First-principles data

rutile tin dioxide (P4$_2$/mnm), O-site C, q = -1, 1 unpaired spin, defect density 1e20 cm⁻³, RTA at 300 K without phonon-carrier scattering by HSE06 (partly with r2SCAN force constants) + T-matrix and Boltzmann transport (remark: the same calculation in r2SCAN missed its lab check on dopants that give free carriers; the defect's scattering is probably a little low; leaves out scattering by the defect's spin or reorientation) -> phonon frequency (below which 50% of the heat is carried) 2.9 THz, phonon mean free path (below which 50% of the heat is carried) 84 nm
zinc-blende SiGe, P-B pair ($\mathrm{P_{Si}}$–$\mathrm{B_{Ge}}$), an ordered alloy, charge 0, C3v symmetry, local vibrational mode: the highest of 5, 2-fold degenerate by DFT (r2SCAN) -> harmonic wavenumber 582 cm-1, harmonic wavenumber (64-site cell, one k-point) 593 cm-1, harmonic wavenumber (¹⁰B in place of ¹¹B at the defect's B) 605 cm-1
cubic indium phosphide (F$\bar{4}$3m), Sn-P pair ($\mathrm{Sn_{In}}$–$\mathrm{P_{In}}$), global-minimum configuration found for each charge state by hybrid DFT (HSE06) (remark: the pair may not be bound) -> transition level above valence band (+2/+1) 0.66 eV, pressure coefficient of the transition level's height above the valence band (+2/+1) -16 meV/GPa, pressure coefficient of the transition level's depth below the conduction band (+2/+1) 105 meV/GPa
amorphous In-Ga-Zn oxide (In:Ga:Zn = 10:1:1), In atom (bonded to 6 O; 3.56 Å from the defect) at interstitial H (charge -1; as H on metal; nearest metals In at 1.8 Å, Zn at 2.7 Å, In at 2.9 Å, In at 3.3 Å and Ga at 3.3 Å) by DFT (r2SCAN) (remark: not checked against measurements; a learned potential made the glass; the structure isn't a minimum in HSE06; usually not the lowest form at this charge; without the cell's charged background, about 0.2 eV higher per unit of positive charge; with the core hole its sign may differ) -> initial-state In 1s binding-energy shift (relative to its element's mean in the defect-free film) 0.01 eV, initial-state In 1s binding-energy shift (relative to the same atom without the defect) -0.02 eV
hydroxylated α-Al$_2$O$_3$(0001) slab carrying 15.3 bridging OH groups per square nanometer of surface, O atom (in C4H10AlO3; bonded to 2 O) of the adsorbed product of the step O-AlEt2* + O3 → O-AlEt(CH2CH2-OOOH)* (earlier: AlEt3 monomer binds at O-H and loses Et as C2H6), adsorbed at a surface density of 0.73 × 10¹⁴ per cm² by r2SCAN+rVV10 (remark: the product may have lower forms) -> shortest bond length O-O 1.42 Å, longest bond length O-O 1.45 Å, height above the adsorbate-free surface's top heavy atom 3.1 Å
α-cristobalite SiO$_2$(101) surface with 4.9 single silanol groups per nm², gain peak (mostly the antisymmetric Si-O stretch of O bonded to two Si) in the infrared difference spectrum (after less before, reacting groups only, field normal to the surface, 20 cm-1 line width) of the step O-H* + SiMe3(OEt) → O-SiMe2(OEt)* + CH4, 1.6 nm² per periodic cell by r2SCAN+rVV10 (remark: such values missed their lab check in r2SCAN+rVV10; the product may have lower forms) -> harmonic wavenumber 1192 cm-1
NiSi (nickel monosilicide) (Pnma), solute Rh atoms, rich limits from the elemental reference phases or the onset of spontaneous vacancy formation, neglecting secondary compound phases by DFT (r2SCAN) (remark: not checked against measurements) -> equilibrium activation energy of diffusion as an interstitial, from its most stable site (Ni-rich) 3.58 eV, equilibrium activation energy of diffusion as an interstitial, from its most stable site (Si-rich) 4.53 eV
Ni(C$_2$H$_5$)Cl on Al-terminated Ni$_2$Al$_3$(10$\bar{1}$1) by RPBE//rev-vdW-DF2 (remark: the same calculation in rev-vdW-DF2 missed its lab check) -> formation energy (against Ni(s), CH4(g), HCl(g) and H2(g)) -0.62 eV